When Pca2₁ ZrO<sub>2</sub> with Lu on 6.25% and Ta on 6.25% of the cation sites (cell and ions relaxed to zero stress, single Zr<sub>28</sub>Lu<sub>2</sub>Ta<sub>2</sub>O<sub>64</sub> SQS cell) is calculated with r²SCAN, the orientationally averaged static dielectric constant, clamped cell is 25.9, the clamped static relative permittivity along a (long axis) is 22.0, the strain-clamped static dielectric constant ε<sub>bb</sub> is 28.3 and the static dielectric constant parallel to the polarization axis c at constant strain is 27.5. We ran HSE06-D3(BJ)//r2SCAN+rVV10 on the reaction O-H* + MoCl5 → O-MoCl4* + HCl at a full inhibitor layer of butylphosphonic acid (bound by BuPO3H2 + OH* → PC4H10O3* + H2O; 5.4 per nm²), less one molecule per cell, on OH-terminated amorphous Al<sub>2</sub>O<sub>3</sub> (7.2 OH nm⁻²) (surface cell area 1.11 nm²) (remark: not checked against measurements; one patch of a glass that a learned potential made; the reference layer relaxed to a lower form; the slab has a lower form) and found that its reaction energy between isolated reactants and isolated products is -0.17 eV. We ran PBEsol on r2SCAN geometries on a single interstitial Co atom in a-Al<sub>2</sub>O<sub>3</sub> (charge state +3, E<sub>F</sub> at midgap, averaged over the lowest-energy site of each cell) (remark: not checked against measurements; a learned potential made the glass; an electronic state is unsure) and found that its insertion energy relative to bulk Co is 3.95 eV and its E<sub>sol</sub> (ref. free Co atom) is -1.87 eV. When the gas-phase reaction MoOCl4 + Si(OH)(OSiH3)3 → Mo(OSi(OSiH3)3)(OH)Cl4 (second reactant: a molecular model of a lone silanol; surface modeled: silica) is calculated with transition-state theory with Eckart tunneling on PW6B95-D3(BJ)//ωB97X-D3(BJ) (ωB97X-V for some structures) (remark: not checked against measurements), the base-10 logarithm of the limiting high-pressure rate constant k<sub>∞</sub> in cm³ molecule⁻¹ s⁻¹ at 100 °C is -27.7, the base-10 logarithm of the limiting high-pressure rate constant k<sub>∞</sub> in cm³ molecule⁻¹ s⁻¹ at 200 °C is -25.4, the base-10 logarithm of the limiting high-pressure rate constant k<sub>∞</sub> in cm³ molecule⁻¹ s⁻¹ at 300 °C is -23.9 and the base-10 logarithm of the limiting high-pressure rate constant k<sub>∞</sub> in cm³ molecule⁻¹ s⁻¹ at 400 °C is -22.9. When the second transition state in the aqueous cleavage of the Ga-P bond of Ga(OH)2(H2O)-PH2 (a cluster model of GaP) by water (6 further explicit waters, in pure water, hydrolysis; at this point: Ga-P breaks) is calculated with B3LYP-D4/C-PCM, the Ga–P(leaving group) distance is 3.161 Å and the unsigned wavenumber of the imaginary mode is 38 cm^-1. We ran r2SCAN+rVV10 on polar o-Hf<sub>0.5</sub>Zr<sub>0.5</sub>O<sub>2</sub> with 6.25% of the cations replaced by Y and 1.56% of the O sites left vacant as compensation ((111) film, -3% biaxial strain, one Hf<sub>15</sub>Zr<sub>15</sub>Y<sub>2</sub>O<sub>63</sub> SQS) and found that its effective coordination number of oxygen is 3.4 and its mean O bond length is 2.119 Å. We ran ωB97X-D3(BJ) on the transition state of the gas-phase oxidative addition Ru(chd)(CO)2 + HCl → RuH(chd)Cl(CO)2 (singlet path, step 1 of 2; chd: 1,3-cyclohexadiene) and found that its imag. freq. (abs. value) is 372 cm^-1 and its net charge of the first reactant fragment from Hirshfeld population analysis is -0.12 e. When a ferroelectric Pca2_1 Hf<sub>0.5</sub>Zr<sub>0.5</sub>O<sub>2</sub>(111) film sandwiched between Ru(0001) electrodes under short-circuit conditions (6 cation planes thick, ordered alloy, hcp Ru strained to fit the film, abrupt single-domain model, polarization counted from cubic fluorite, with 1/2 O removed and 1/2 N added for each outermost cation at its top interface, polarized toward the top interface, planes counted from the interface that the polarization points away from) is calculated with r2SCAN+rVV10 (remark: not checked against measurements), the PDOS of cation plane 1 at the Fermi level is 0.084 per eV per cation, the PDOS of cation plane 2 at the Fermi level is 0.0049 per eV per cation, the PDOS of cation plane 3 at the Fermi level is 0.00026 per eV per cation, the PDOS of cation plane 4 at the Fermi level is 0.00027 per eV per cation, the PDOS of cation plane 5 at the Fermi level is 0.0060 per eV per cation and the PDOS of cation plane 6 at the Fermi level is 0.095 per eV per cation. We ran harmonic transition-state theory on optB88-vdW//rev-vdW-DF2 on on-surface decomposition Al(N(CH<sub>3</sub>)<sub>3</sub>)* → Al* + N(CH<sub>3</sub>)<sub>3</sub>* over Al/Sc-terminated Al<sub>3</sub>Sc(111) (remark: the same calculation in rev-vdW-DF2 missed its lab check on barriers) and found that its log10 k<sub>f</sub>(200 °C) in s⁻¹ is 7.6, its log10 k<sub>f</sub>(300 °C) in s⁻¹ is 8.6, its log10 k<sub>f</sub>(400 °C) in s⁻¹ is 9.4 and its log10 of the site-normalized backward rate constant in s⁻¹ at unit coverages, 300 °C is 8.6. We ran LAK on r2SCAN geometries on a Ga atom (with a share of the trapped electrons; neighbours O at 1.86, 1.87 and 2.01 Å; nearest metal Ga at 2.38 Å; 4.33 Å from the defect) at an O vacancy holding one H (charge -1; as H on metal; the missing O was bonded to 3 Ga; nearest metals Ga at 1.8 Å, Ga at 1.9 Å, Ga at 2.3 Å, Zn at 3.1 Å and Zn at 3.2 Å) in amorphous Ga-Zn oxide (Ga:Zn = 1:1) (remark: such values missed their lab check; a learned potential made the glass; metals trap two of the electrons, and in HSE06 such forms are almost never as stable as charge +1; the sign means little, as η is near 1) and found that its ⁷¹Ga quadrupolar coupling constant C_Q is 30.2 MHz and its asymmetry parameter η of the electric field gradient tensor is 0.93. When Y in place of Hf at the 180° domain wall on (100) in polar orthorhombic (Pca21) Hf0.5Zr0.5O2 (with the tetragonal pattern reversed and the polar layers in register, cations ordered in planes that alternate along c, charge -1, defect at (0, 0, 0) of the non-polar parent's cell, one defect per 51 Å² of wall) is calculated with HSE06 on r2SCAN+rVV10 geometries (remark: not checked against measurements; uncorrected for its images' field, which can attract the wall), the binding energy of the defect to the domain wall, positive for attraction is 0.111 eV and the magnitude of the defect energy difference between the two domains is 0.007 eV. When interstitial H in amorphous In-Ga-Zn oxide (In:Ga:Zn = 3:1:2) (168-atom sample no. 6) is calculated with r²SCAN (remark: a learned potential made the glass; the activation energy is too high, to judge by measurements; the highest saddle's energy is only estimated; corrected for the glass's own relaxation), the long-range migration enthalpy E<sub>m</sub> from the ground-state site, q = +1 is 1.11 eV. We ran DD-RSH-CAM on silicon-site boron in Si<sub>2</sub>CN<sub>4</sub> (Aea2, orthorhombic) (remark: a lower state may be missing; this method missed its lab check) and found that its (0/+1) thermodynamic transition level above the valence band edge is 0.41 eV, its (0/+1) thermodynamic transition level below the conduction band edge is 7.06 eV, its (-1/0) thermodynamic transition level above the valence band edge is 2.60 eV and its (-1/0) thermodynamic transition level below the conduction band edge is 4.86 eV. We ran r2SCAN-D4//ωB97X-D3(BJ) on the EI fragmentation Mo(OH)<sub>4</sub> + e⁻ → [OH]⁺ + Mo(OH)<sub>3</sub> + 2e⁻ (gas phase) (remark: not checked against measurements) and found that its thermodynamic threshold (T = 0 K) is 16.66 eV. We ran HSE06-D3(BJ)//r2SCAN+rVV10 on the reaction [C2H5O]* + MoCl5 → Cl* + [C2H5O]MoCl4 at a full inhibitor layer of ethanol (bound by EtOH + OH* → C2H5O* + H2O; 5.9 per nm²), less one molecule per cell, on OH-terminated amorphous HfO<sub>2</sub> (6.7 OH nm⁻²) (surface cell area 1.19 nm²) (remark: not checked against measurements; a structure isn't fully relaxed; from a constrained structure, not a true saddle; one patch of a glass that a learned potential made; the top may be a constrained point on the way into the layer) and found that its apparent barrier (transition state vs. separated reactants) is -0.28 eV. When the reaction H* + H* → H2(g) (recombinative desorption) at two neighbouring rebonded atoms at a step's foot (Si-H and Si-H) on otherwise bare Si(001)-2×1 surface with rebonded SB-type steps (4.73 nm² supercell) is calculated with rev-vdW-DF2//r2SCAN+rVV10 (remark: not checked against measurements; a structure isn't fully relaxed; its electronic state is in doubt; other bonds change too; the steps were kept buckled, though a level form with spins is lower in some methods), the ΔE<sub>rxn</sub> (separated products) is 1.99 eV. When the chlorine–argon neutral-atom pair in isolation (classical trajectories on the repulsive branch of the lowest potential curve found, at the stated c.m. energy) is calculated with scalar-relativistic ωB97M-V (remark: not checked against measurements), the diffusion cross section at 100 eV is 3.45 Å², the diffusion cross section at 300 eV is 1.99 Å², the diffusion cross section at 1000 eV is 0.861 Å² and the diffusion cross section at 3000 eV is 0.370 Å². When CH2C(O)CHC(CH)O adsorbed on Rh(111) precovered with 6.0 O per nm² (1.01 nm² cell) is calculated with rev-vdW-DF2 (remark: this method missed its lab check on clean surfaces), the E<sub>form</sub> (ref. CH<sub>4</sub>(g), H<sub>2</sub>O(g), H<sub>2</sub>(g)) is 6.57 eV and the E<sub>ads</sub> − E<sub>ads</sub>(clean surface), positive if weaker is 1.03 eV. When the gas-phase reaction CH3I → CH3 + I is calculated with rev-vdW-DF2//PBE0-D3(BJ), the reaction enthalpy at 298 K is 238.8 kJ mol⁻¹. We ran r2SCAN+rVV10 on CF3COOH adsorbed on bare TiN(100) (1.16 nm² cell) (remark: not checked against measurements) and found that its energy change on adsorption of the intact molecule (negative if bound) is -1.70 eV. We ran r2SCAN+rVV10 on a free-standing (110) film of 5 cation layers cut from zinc blende (F-43m) GaN (indexed on a 4.5 × 4.5 × 4.5 Å cell, bare) (remark: this method missed its lab check) and found that its Δd_1,2/d<sub>bulk</sub> (cation layers counted from the surface, average of both surfaces) is -15.2 % and its Δd_2,3/d<sub>bulk</sub> (cation layers counted from the surface, average of both surfaces) is 2.6 %. We ran HSE06 on r2SCAN geometries on an O atom (bonded to 4 In at 2.15 to 2.21 Å) in a-InGaZnO (In:Ga:Zn = 4:1:1) (quenched structure 4, no defects) (remark: such values missed their lab check; a learned potential made the glass) and found that its electric quadrupole coupling constant C_Q of the O-17 nucleus is 2.22 MHz. We ran r2SCAN+rVV10 on Sb(SiMe3)3 adsorbed on bare Cu(111) (coverage 0.67 per nm², intact) and found that its Bader net charge on the adsorbed molecule or its fragments is 0.26 e and its work function change upon adsorption is -1.46 eV. When the hydroxylated (010) face of beta-Ga<sub>2</sub>O<sub>3</sub>, bearing 5.8 terminal and 5.8 bridging OH per square nanometer, onto which 1.5 HF per square nanometer have been adsorbed (1.37 nm² supercell) is calculated with rev-vdW-DF2//r2SCAN+rVV10, the shift of the vacuum level from the unmodified surface, relative to the potential deep in the slab is 0.28 eV. When an antiparallel bilayer of HfS2 on ZrS2 midway between AbC AcB and AbC BaC stacking (sites lettered from the bottom, anions in capitals, strained to a common lattice) is calculated with LDA (remark: not checked against measurements), the relative energy ΔE (reference: AbC AcB stacking) is 12.39 meV per unit cell, the vertical distance between the nearest atomic planes of adjacent layers is 2.953 Å and the dipole potential step (upper vacuum relative to lower vacuum) is 32.3 mV. We ran harmonic transition-state theory on RPBE//rev-vdW-DF2 on the decomposition of surface-bound CH<sub>2</sub>NH<sub>2</sub> to surface-bound CH<sub>2</sub> and NH<sub>2</sub> on aluminum-terminated RuAl(100) (remark: a stray imaginary mode, so a lower structure may lie near) and found that its log10 k<sub>f</sub>(200 °C) in s⁻¹ is 2.7, its log10 k<sub>f</sub>(300 °C) in s⁻¹ is 5.0, its log10 k<sub>f</sub>(400 °C) in s⁻¹ is 6.6 and its log10 of the site-normalized backward rate constant in s⁻¹ at unit coverages, 300 °C is 2.2. We ran LDA on a bilayer of PtSSe (S-Pt-Se from the bottom) on H-MoTe2 in AbA AcB stacking (sites lettered from the bottom, anions in capitals, strained to a common lattice) (remark: not checked against measurements) and found that its energy difference ΔE with respect to the AbA BaC stacking order is 100.15 meV per unit cell, its vertical distance between the nearest atomic planes of adjacent layers is 3.805 Å and its dipole potential step (upper vacuum relative to lower vacuum) is 477.7 mV. When a free-standing (101) film of 8 cation layers cut from polar orthorhombic (Pca21) Hf0.5Zr0.5O2 (polar axis c, Hf and Zr in alternate planes, with 1 × (Cl⁻ added on the positive face and H⁺ added on the negative face) per 37 Å² cell) is calculated with r2SCAN+rVV10 (remark: not checked against measurements), the Δd_7,8/d<sub>bulk</sub> (cation layers counted from the positive-polarization face) is -10.4 %. We ran r2SCAN-D4/SMD//B3LYP-D4 on HF<sub>2</sub>⁻-mediated Si–N bond breaking in the Si(NH<sub>2</sub>)<sub>2</sub>F-NHSiH<sub>3</sub> cluster model of silicon nitride in water (6 additional explicit H₂O, etchant at 1 mol L⁻¹, associative reaction path) (remark: this method missed its lab check; the change with temperature is unreliable; probably overstates the barrier, as another protonated group would leave first; ωB97M-V's Si-N barriers are far below those from measured etch rates) and found that its log10 of the pseudo-first-order Eyring rate constant per bond in s⁻¹ at 80 °C and 1 mol/L etchant is 5.8. We ran r²SCAN on interstitial F in non-crystalline Ga-Zn oxide of metal ratio Ga:Zn = 1:5 (charge -1, as a fluoride ion, with F bonded to Zn at 2.09 Å, Zn at 2.20 Å, Zn at 2.31 Å, Zn at 2.42 Å) (remark: a learned potential made the glass) and found that its maximum harmonic wavenumber ν̃_max of the defect atoms, host held fixed is 279 cm^-1 and its Bader charge of that F is -0.82 e. When F on Se's site in free-standing monolayer 1T-ZrSe2 is calculated with r2SCAN+rVV10 (remark: depends on the cell's size; a lower bound, as the guest's own compounds aren't counted; not checked against measurements), the energy of formation when neutral, zirconium-rich, taking fluorine from F<sub>2</sub> gas is -4.79 eV and the energy of formation when neutral, selenium-rich, taking fluorine from F<sub>2</sub> gas is -2.55 eV. When the SnH(SiH<sub>3</sub>)⁺ (rearranged) + H + 2e⁻ channel in the electron ionization of gas-phase SnH<sub>2</sub>(SiH<sub>3</sub>) is calculated with B2GP-PLYP-D3(BJ)//ωB97X-D3(BJ) (remark: not checked against measurements), the thermodynamic threshold (T = 0 K) is 9.35 eV.